Simulation summary

Calculations on SnAu (P6/mmm) (1 + 1 superlattice) with WC yield a density of electronic states g(E) within roughly 0.4 eV on either side of the Fermi level of 0.515 states/eV per atom.

Calculations on Zn2Ru4VNb (P4/mmm, #123) ((1+1) SL) with DFT (LDA) yield a density of electronic states g(E) within roughly 0.4 eV on either side of the Fermi level of 0.672 states/eV per atom.

With r²SCAN+rVV10, we obtain for ZrCoGe (Pnma) a density of electronic states g(E) within roughly 0.4 eV on either side of the Fermi level of 0.665 states/eV per atom.

With DFT-r2SCAN, we obtain for SnNb2SiAs2 (P21/m, #11) ((2+2) SL) a density of electronic states g(E) within roughly 0.4 eV on either side of the Fermi level of 0.281 states/eV per atom.

With DFT-r2SCAN, we obtain for C15 Co2Nb (Fd-3m, #227) a density of electronic states g(E) within roughly 0.4 eV on either side of the Fermi level of 1.435 states/eV per atom.

With DFT (LDA), we obtain for ZrTiPt2Si4 (C2/m) (2 + 2 superlattice) a density of electronic states g(E) within roughly 0.4 eV on either side of the Fermi level of 0.320 states/eV per atom.

Calculations on Y2N (P63mc) with DFT-r2SCAN yield a density of electronic states g(E) within roughly 0.4 eV on either side of the Fermi level of 0.776 states/eV per atom.

With DFT-HSE06, we obtain for SnGe4C (Cm, #8) a density of electronic states g(E) within roughly 0.4 eV on either side of the Fermi level of 0.073 states/eV per atom.

Calculations on PdPbS (Pca21) with WC yield a density of electronic states g(E) within roughly 0.4 eV on either side of the Fermi level of 0.304 states/eV per atom.

Calculations on Co2IrMo (Ama2, #40) with DFT-r2SCAN yield a density of electronic states g(E) within roughly 0.4 eV on either side of the Fermi level of 0.659 states/eV per atom, a spin polarization around the Fermi energy of -2.17 % and a maximum local spin moment of 1.231 μ_B.

With rSCAN, we obtain for Zr3Hf3N2 (R32, #155) ((1+1) SL) a density of electronic states g(E) within roughly 0.4 eV on either side of the Fermi level of 0.674 states/eV per atom.

With DFT-PBEsol, we obtain for B2 PtAl (Pm-3m) a density of electronic states g(E) within roughly 0.4 eV on either side of the Fermi level of 0.345 states/eV per atom.

Calculations on tetrataenite (FeNi) with DFT-r2SCAN yield a density of electronic states g(E) within roughly 0.4 eV on either side of the Fermi level of 0.623 states/eV per atom, a spin polarization around the Fermi energy of -57.16 %, a G_VRH of 80.16 GPa, a Young's modulus (Voigt–Reuss–Hill average) of 211.2 GPa, a C11 of 343.3 GPa and a C12 of 71.71 GPa.

With DFT-r2SCAN, we obtain for YGa2 (Fd-3m) a density of electronic states g(E) within roughly 0.4 eV on either side of the Fermi level of 0.398 states/eV per atom.

Calculations on LaAuSbBi (Pmm2, #25) with DFT-PBEsol yield a density of electronic states g(E) within roughly 0.4 eV on either side of the Fermi level of 0.357 states/eV per atom.

Calculations on NbMoB4 (P6/mmm) (1 + 1 superlattice) with DFT-PBEsol yield a density of electronic states g(E) within roughly 0.4 eV on either side of the Fermi level of 0.391 states/eV per atom.